First-principles data

## iron monosilicide (FeSi) [Pm-3m, no. 221], (111) plane strained biaxially by +1.5%, remaining dimensions unchanged
r2SCAN meta-GGA results
mean distance to the closest neighbouring atom: 2.361 angstrom
distance from iron to the closest atom in its first coordination shell: 2.361 angstrom
longest Fe bond length in the first coordination shell: 2.393 angstrom

## Ba4HgPb2 [R-3m], on the lattice of Sr4HgPb2
r2SCAN meta-GGA results
mean distance to the closest neighbouring atom: 3.491 angstrom
mean radius of the first coordination shell around the barium site: 3.503 angstrom

## Mn2Pd4InAs [R-3m], on the lattice of Mn2Pd4InSb
r2SCAN meta-GGA results
mean distance to the closest neighbouring atom: 2.724 angstrom
average distance from the As site to its 8 nearest neighbors: 2.735 angstrom

## Ca3ScNSb2 [Immm, no. 71], under uniaxial strain of +1% in the [010] direction, other dimensions fixed
HSE06 hybrid DFT results
mean distance to the closest neighbouring atom: 2.616 angstrom
distance from calcium to the closest atom in its first coordination shell: 2.382 angstrom
longest Ca bond length in the first coordination shell: 2.574 angstrom